amorphous Ga-Zn oxide (Ga:Zn = 5:1), Ga atom (bonded to 4 O; 3.09 Å from the defect) at an O vacancy (charge +2; the missing O was bonded to 3 Ga; nearest metals Ga at 2.2 Å, Ga at 2.5 Å, Ga at 2.6 Å, Ga at 3.1 Å and Zn at 3.1 Å); HSE06 on r²SCAN geometries (remark: such values missed their lab check; a learned potential made the glass); quadrupole coupling C_Q of ⁷¹Ga: 14.1 MHz